Simulation summary

amorphous In-Ga-Zn oxide (In:Ga:Zn = 1:4:1), Ga atom (bonded to 5 O; to 4 O without the defect; 2.53 Å from the defect) at interstitial H (charge -1; as a hydroxyl; nearest metals Ga at 2.3 Å, Ga at 2.5 Å, Ga at 2.5 Å, Ga at 2.6 Å and Ga at 2.7 Å) / HSE06 on r2SCAN geometries (remark: such values missed their lab check; a learned potential made the glass; it may ionize in a larger cell; metals trap two of the electrons, and in HSE06 such forms are almost never as stable as charge +1) / quadrupole coupling C_Q of ⁷¹Ga -32.3 MHz
polar Pca2_1 Hf0.5Zr0.5O2(001) slab between the (110) faces of two tungsten electrodes shorted together, 8 cation planes thick, ordered alloy, bcc W strained to fit the film, abrupt single-domain model, polarization counted from cubic fluorite, with 1/2 H added for each outermost cation at its top interface, at the top electrode / r2SCAN+rVV10 (remark: this method missed its lab check; includes any change in the interface's bonding) / change in the electron barrier on polarization switching (pointing away from the electrode minus toward it) -0.09 eV / effective screening length -0.007 Å
Si2Cl6* → 2SiCl3* step on Si-terminated Mo3Si(110) + 8.9 Si/nm², 1.35 nm² cell / harmonic transition-state theory on optB88-vdW//rev-vdW-DF2 (remark: the same calculation in rev-vdW-DF2 missed its lab check on clean surfaces' barriers; the path may rise further; only an estimate, as no saddle converged; may be too fast, as any rise to the separated fragments isn't counted) / log10 of the forward rate constant in s⁻¹ (200 °C) 4.2 / log10 of the forward rate constant in s⁻¹ (300 °C) 5.6 / log10 of the forward rate constant in s⁻¹ (400 °C) 6.6 / log10 of the reaction probability per collision from the gas (300 °C) -5.0
α-cristobalite SiO2(101) with a single-silanol surface concentration of 4.9 × 10¹⁴ cm⁻², reaction Sn-O-H* + SiMe3(NMe2) → Sn-O-SiMe3* + HNMe2 (next cycle's ligand exchange; following O-H* + SnCl4 → O-SnCl3* + HCl and then O-SnCl3* + H2O → O-SnCl2(OH)* + HCl and then O-SnCl2(OH)* + H2O → O-SnCl(OH)2* + HCl and then O-SnCl(OH)2* + H2O → O-Sn(OH)3* + HCl; the grafted Sn is bonded to one O and one OH of the surface), 1.63 nm² cell / HSE06-D3(BJ)//r2SCAN+rVV10 (remark: r2SCAN+rVV10 missed its lab check on barriers; a barrierless path may exist; a higher saddle may lie on the way; the reference surface relaxed to a lower form; the saddle covers only a later part of the step; the saddle covers only part of the step; the starting fragment isn't quite the equation's) / reverse barrier (from the adsorbed products) 0.82 eV
amorphous Hf0.5Zr0.5O2 on amorphous SiO2, Hf atom (bonded to 6 O at 1.97 to 2.51 Å; 2.6 Å from the defect's centre; 0.7 Å into the amorphous Hf0.5Zr0.5O2 from the interface) at an O vacancy (charge +2; 2.7 Å into the amorphous Hf0.5Zr0.5O2 from the interface) in a stack / HSE06 ΔSCF (remark: atoms' shifts narrowly missed their lab check; one small model of the interface; includes a wider rearrangement of the stack; atoms move off their sites; the frozen core made Hf's shifts 21% too large in test molecules) / core-level Hf 4f binding-energy shift (relative to the same atom without the defect) 1.03 eV
aqueous HF/H3O⁺ cleavage of the Ge-F bond in Ge(OH)3-F, 3 further explicit waters, etchant at 1 mol/L, its parts already together, associative path / LC-ωPBE-D3(BJ)/SMD//B3LYP-D4 (remark: this method missed its lab check) / Gibbs energy of the reactant complex relative to the separated reactants (25 °C) 26.5 kJ/mol / Gibbs energy of the first transition state relative to the separated reactants (Ge-F forms and H transfer, 25 °C) 41.1 kJ/mol / Gibbs energy of the intermediate relative to the separated reactants (adduct, 25 °C) 15.9 kJ/mol / Gibbs energy of the second transition state relative to the separated reactants (Ge-F breaks and H transfer, 25 °C) 37.8 kJ/mol / Gibbs energy of the product complex relative to the separated reactants (25 °C) 27.9 kJ/mol
clean (0001) surface of Ti, reaction N2H4 → NHNH2* + H* (dissociative adsorption), 1.19 nm² cell / rev-vdW-DF2//r2SCAN+rVV10 (remark: r2SCAN+rVV10 missed its lab check on barriers; its electronic state is in doubt; may bind too weakly, as it quenches the slab's magnetism in r2SCAN+rVV10; r2SCAN+rVV10's magnetism here may be an artefact) / activation barrier (from the adsorbed state) 0.15 eV
RuO2 [P42/mnm], F trapped at a vacancy of Ru, F next to 2 Ru and 2 O, host O displaced off the lattice sites, including the vacancy's formation, F taken from F2 gas, removed Ru referred to the pure element / RPBE on rescaled r2SCAN geometries (remark: not checked against measurements; run without spin, though r2SCAN would give the crystal moments) / solution energy (without zero-point energy) 2.63 eV / solution energy (with zero-point energy from r2SCAN) 2.66 eV
wurtzite ZnO, iridium-on-zinc substitution (Ir_Zn), charge +2, spin 1/2, about Cs symmetry, nucleus: O with 4 Zn at 1.93 to 1.98 Å, 4.87 Å from the atom with the most spin, mean of 2 alike / DD-PBE0 on HSE06 geometries (remark: sensitive to the k-mesh) / isotropic ¹⁷O hyperfine coupling a -1.39 MHz / axial ¹⁷O hyperfine coupling b (A∥ = a + 2b) -0.49 MHz / quadrupole coupling eQVzz/h of ¹⁷O -0.46 MHz / net spin on the atom (in its Voronoi cell) 0.002 electrons
vapor-phase ligand metathesis of RuCl4 with Zn(C2H5)2 giving Ru(C2H5)Cl3 and Zn(C2H5)Cl / r2SCAN-D4//ωB97X-D3(BJ) (remark: not checked against measurements; a ground state's spin is unsure) / reaction enthalpy at 298 K -140.8 kJ/mol
lone Pb adatom on an octahedrally coordinated (1T) HfS2 monolayer / r2SCAN+rVV10 (remark: may depend on the cell and k-mesh) / distance to the nearest S atom (at the easiest hop's saddle) 2.68 Å / height above the clean surface's outermost atom (at the easiest hop's saddle) 1.87 Å / Bader charge (at the easiest hop's saddle) 0.96 e / magnitude of its Hirshfeld spin moment (at the easiest hop's saddle) 0.35 μB
*CoI2 → *CoI + *I on the Co/Si-terminated CoSi2(110) facet / rev-vdW-DF2 (remark: this method puts whole depositions too far uphill) / reaction energy (each species adsorbed separately) -1.03 eV
clean monoclinic HfO2(001), ordered monolayer of the phosphonic acid C6H2F5O3P (R-PO(OH)2 → RPO3H* + H*, R = pentafluorophenyl, H* on a surface anion), 1.9 molecules per nm², 1 per cell / BEEF-vdW on rev-vdW-DF2 geometries (remark: this kind of calculation missed its lab check; such changes were mostly too negative; the surface may rebuild to a lower form; protons moved, so the layer isn't quite the equation's product; includes a rearrangement of the surface; the reference surface relaxed to a lower form) / change in work function on coating (the step in the vacuum level, with no band bending) -1.12 eV
CuCl2(001), reaction Cu(NH2)* + Cl* + NH3(g) → Cu(NH2)2* + HCl(g) at a top Cu atom (originally bonded to 4 Cl), 1.67 nm² cell / HSE06-D3(BJ)//r2SCAN+rVV10 (remark: not checked against measurements; a lower magnetic state may exist; another spin state is close in energy; its electronic state is in doubt) / reaction energy of the ligand's uptake 0.89 eV
hydroxylated alpha-Al2O3 (0001) carrying 15.3 × 10¹⁴ bridging OH/cm², band of the Mo-F stretch of F bonded to Mo (mixed with the Al-O stretch of OH bonded to two Al; one mode per cell) at the reacting site before the step O-H* + (O)2MoF4* → (O)3MoF3* + HF (earlier: MoF6 binds at O-H and loses F as HF, then the grafted group loses F as HF to another O-H), 1.4 nm² cell / rev-vdW-DF2 / mean length of the stretching bonds 1.926 Å
non-crystalline In-Zn oxide of metal composition In:Zn = 1:1, O atom (bonded to 2 In and 2 Zn; 3.27 Å from the defect) (the lower in coupling of 2 such) at an O vacancy with one H 4.2 Å away (charge +1; as H on metal; the missing O was bonded to 3 In and 1 Zn; the metals nearest to the vacant site are In at 2.0 Å, In at 2.3 Å, In at 2.5 Å, Zn at 2.6 Å and Zn at 2.6 Å) / LAK on r2SCAN geometries (remark: such values missed their lab check; a learned potential made the glass; the sign means little, as η is near 1) / quadrupole coupling C_Q of ¹⁷O 1.67 MHz
dissociation of adsorbed N2H4 into 2 adsorbed NH2 on Ir(111) with 2.9 preadsorbed PF3 per nm², 1.03 nm² cell / r2SCAN+rVV10//rev-vdW-DF2 (remark: the same calculation in rev-vdW-DF2 missed its lab check on clean surfaces' barriers; the barrier may be too low, as DFT didn't follow the whole path; any barrier to entering the layer is left out) / energy of the transition state relative to the gas-phase reactant -1.61 eV
N at a subsurface interstitial site of Cu(110), 1.8 N atoms/nm², most stable site up to 2.15 Å deep / rev-vdW-DF2 (remark: this method missed its lab check on pure metals; a host atom moved far off its site) / absorption energy (N taken from gaseous NH3 minus 3/2 H2, negative if exothermic) 2.38 eV / energy relative to N on the surface 0.61 eV
non-crystalline In-Ga oxide of metal composition In:Ga = 1:1, O atom (bonded to 2 In and 1 Ga; 3.46 Å from the defect) at an O vacancy with one H 3.2 Å away (charge -1; as H on metal; the missing O was bonded to 3 In and 1 Ga; the metals nearest to the vacant site are Ga at 1.7 Å, In at 1.8 Å, In at 2.5 Å, Ga at 3.6 Å and Ga at 3.7 Å) / LAK on r2SCAN geometries (remark: such values missed their lab check; a learned potential made the glass; metals trap two of the electrons, and in HSE06 such forms are almost never as stable as charge +1) / quadrupole coupling C_Q of ¹⁷O 4.98 MHz
the reaction Si3H8* → SiH3SiHSiH3* + H* on Co/Si-terminated CoSi(100) precovered with 0.6 iPr-dad per nm², 1.56 nm² cell, iPr-dad: 1,4-diisopropyl-1,4-diazabutadiene / r2SCAN+rVV10//rev-vdW-DF2 (remark: the same calculation in rev-vdW-DF2 missed its lab check on clean surfaces' barriers; an adsorbate has partly split; an adsorbed state may be short-lived; it may split as it lands; the slab's lower magnetic state isn't used) / activation barrier from the adsorbed reactant 0.34 eV
solid Cr(C5H5)(allyl)(CO)2, molecular crystal, space group P21/c, 8 formula units per primitive cell, an ordered model of a disordered crystal / rev-vdW-DF2 (remark: this method missed its lab check on differences between like compounds; this functional's sublimation energies depend on the pseudopotentials) / static sublimation energy (no vibrations) 94.6 kJ/mol / sublimation enthalpy at 298 K 88.7 kJ/mol / energy to separate the crystal into unrelaxed molecules 96.8 kJ/mol / energy change of a free molecule on relaxing from its shape in the crystal -2.2 kJ/mol
3C-SiC [F-43m, No. 216], aluminum–boron complex (Al_Si–B_C), 3C polytype, charge -1, spin 1/2, about C3v symmetry, nucleus: Si with 3 C at 1.89 to 1.91 Å and 1 B at 1.91 Å, 1.91 Å from the atom with the most spin, mean of 3 alike / hybrid DFT (HSE06) (remark: the isotropic part lacks core polarization) / isotropic ²⁹Si hyperfine coupling a 19.8 MHz / axial ²⁹Si hyperfine coupling b (A∥ = a + 2b) -1.78 MHz
bare Si(100), with buckled dimers (p(2×2)), reaction SiMe3(NHSiMe3) → SiMe3* + NHSiMe3* (dissociative adsorption), 1.18 nm² cell / RPBE//r2SCAN+rVV10 (remark: r2SCAN+rVV10 missed its lab check on barriers) / activation barrier (from the adsorbed state) 0.26 eV / transition-state energy (relative to the separated reactants) 0.97 eV / reverse barrier 1.98 eV / overall barrier (largest rise from any state to a later one) 0.97 eV
MgO [Fm-3m], N on O's site next to a vacancy of Mg, charge -1, spin 1, about C2v symmetry, nucleus: O with 6 Mg at 2.09 to 2.15 Å, 2.97 Å from the atom with the most spin, mean of 4 alike / PBEsol on HSE06 geometries / isotropic ¹⁷O hyperfine coupling a -1.72 MHz / axial ¹⁷O hyperfine coupling b (A∥ = a + 2b) -3.09 MHz / quadrupole coupling eQVzz/h of ¹⁷O 0.49 MHz / net spin on the atom (in its Voronoi cell) 0.035 electrons